- Al₄AsP₂Sb [No. 8]: PBE ΔE_f -0.4 eV atom⁻¹
- Li3PSe2S2 [Fmm2]: PBE ΔE_f -0.8 eV atom⁻¹
- Na₂TaNbO₆ [No. 225]: PBEsol ΔE_f -2.6 eV atom⁻¹
- CdHgZn2S4 [P3m1]: vdW-DF-cx (remark: doubtful: it includes the strain energy of another functional's geometry) ΔE_f -0.7 eV atom⁻¹